Simulation summary

## wz-AlN:Ca,Si with 16.7% Ca and 16.7% Si as percentages of all cation sites, (0001) film at +2% biaxial strain, one quasi-random Al32Ca8Si8N48 cell
r2SCAN+rVV10 results
average bond distance of N to its bonded neighbors: 1.885 Å